1. SiGe5N8 in R-3m: PBE+D3(BJ) mean electron effective mass 0.40 electron masses
2. NbSTe in R3m: PET-OMat-S (machine-learned potential) (remark: doubtful: it includes the strain energy of another functional's geometry) formation energy -0.71 eV per atom
3. HfVSi4 in Amm2, (010) surface plane, 8.9 Å thick film: vdW-DF-C09 work function 4.32 eV
4. MoCoSi in F-43m, (110) surface plane, 5.8 Å thick film: PBEsol mean distance to the nearest neighbour 2.312 Å, distance between the film's outermost nuclei 4.028 Å, shortest distance between two atoms 2.242 Å